DFT results

## ordered MoS0.5Se0.5Te, isolated sheet
DFT-HSE06 results
a: 3.357 angstrom
b-axis lattice constant: 5.778 angstrom
thickness d from the bottommost to the topmost atom: 3.779 angstrom

## BaCu3InS4 (Ama2), Sb substituting for S (site 1 of 3), 1 in 16
DFT-r2SCAN results
a: 10.62 angstrom
b-axis lattice constant: 10.94 angstrom
cell length c: 6.734 angstrom
ΔV_atom/V_atom: 3.008 %

## BaPd4Ge4 (I4/m, No. 87)
DFT-r2SCAN results
a: 8.656 angstrom
cell length c: 4.809 angstrom
volumetric mass density: 7.868 g/cm^3
mean nearest-neighbour distance: 2.603 angstrom
minimum nearest-neighbour distance: 2.503 angstrom

## V4CrMn (P4/mmm)
DFT-r2SCAN results
a: 2.891 angstrom
cell length c: 8.845 angstrom

## Hf2SnSe4Te2 (P3m1, No. 156), Bi incorporated on the Hf sublattice (next to 6 Se), 1-in-8 replacement
r2SCAN+D3(BJ) results
a: 3.885 angstrom
cell length c: 19.07 angstrom
average nearest-neighbor distance at the 6-coordinate dopant site: 2.850 angstrom
ΔV_atom/V_atom: 0.324 %

## Ni4Cu (C2/m, No. 12)
DFT-r2SCAN results
a: 4.276 angstrom
b-axis lattice constant: 12.38 angstrom
cell length c: 2.471 angstrom
volumetric mass density: 9.275 g/cm^3
mean nearest-neighbour distance: 2.446 angstrom
mean Cu–neighbor distance (12 nearest neighbors): 2.482 angstrom

## BaSrTiSe4 (P21/m, No. 11), Al incorporated on the Ti sublattice, 1-in-4 replacement
DFT-r2SCAN results
a: 7.200 angstrom
b-axis lattice constant: 6.813 angstrom
cell length c: 9.042 angstrom
average nearest-neighbor distance at the 4-coordinate dopant site: 2.377 angstrom
ΔV_atom/V_atom: -1.804 %

## BaSb (P-62m)
DFT-r2SCAN results
a: 9.334 angstrom
cell length c: 6.949 angstrom

## ordered In0.5Al0.5P0.25As0.75 (P-4m2, No. 115), Te incorporated on the P sublattice, 1-in-4 replacement
DFT-r2SCAN results
a: 4.167 angstrom
cell length c: 11.78 angstrom
average nearest-neighbor distance at the 4-coordinate dopant site: 2.859 angstrom
ΔV_atom/V_atom: 2.773 %

## HfGe2Si3N8 (R-3m, No. 166), Al incorporated on the Si sublattice, 1-in-6 replacement
DFT-r2SCAN results
a: 5.769 angstrom
cell length c: 14.23 angstrom
average nearest-neighbor distance at the 6-coordinate dopant site: 1.991 angstrom
ΔV_atom/V_atom: 0.753 %

## Sb2SeTe2 (P2/m, No. 10)
HSE06+D3 results
a: 7.219 angstrom
b-axis lattice constant: 4.175 angstrom
cell length c: 10.38 angstrom
volumetric mass density: 6.281 g/cm^3
mean nearest-neighbour distance: 2.885 angstrom
∠(a, c) of the conventional cell: 102.4 °

## monoclinic wolframite scandium niobate, In incorporated on the Nb sublattice, 1-in-4 replacement
DFT-r2SCAN results
a: 4.814 angstrom
b-axis lattice constant: 5.756 angstrom
cell length c: 5.184 angstrom
average nearest-neighbor distance at the 6-coordinate dopant site: 2.143 angstrom
ΔV_atom/V_atom: 2.868 %

## ordered In0.25Ga0.5Al0.25P (P-42m, No. 111)
DFT-r2SCAN results
a: 5.561 angstrom
cell length c: 5.580 angstrom
volumetric mass density: 3.899 g/cm^3
mean nearest-neighbour distance: 2.395 angstrom
mean P–neighbor distance (4 nearest neighbors): 2.412 angstrom

## ScHfPt4In2 (P-6m2, No. 187), Ti incorporated on the Hf sublattice, 1-in-4 replacement
DFT-r2SCAN results
a: 4.467 angstrom
cell length c: 8.557 angstrom
average nearest-neighbor distance at the 8-coordinate dopant site: 2.892 angstrom
ΔV_atom/V_atom: -0.576 %

## ScAsO3 (R3m, No. 160)
DFT-r2SCAN results
a: 5.760 angstrom
cell length c: 7.631 angstrom

## V3W3Cr2 (Immm, No. 71)
DFT-r2SCAN results
a: 4.236 angstrom
b-axis lattice constant: 4.295 angstrom
cell length c: 12.11 angstrom
volumetric mass density: 12.18 g/cm^3
mean nearest-neighbour distance: 2.585 angstrom
minimum nearest-neighbour distance: 2.560 angstrom